Simulation summary

MACE-MPA-0 (machine-learned potential) predicts that CaSeO<sub>3</sub> (No. 14) (biaxially strained by +1.5% in the (010) plane) has an energy relative to the unstrained cell of 1.829 meV/atom and a mean in-plane stress, positive in tension of 1.254 GPa.

TPSS gives Y<sub>2</sub>O<sub>3</sub> (No. 60) (remark: doubtful: it includes the strain energy of another functional's geometry) a formation energy of -3.61 eV per atom. Experimentally, Y2O3 (Ia-3) has a formation enthalpy of -1900 kJ/mol (298 K).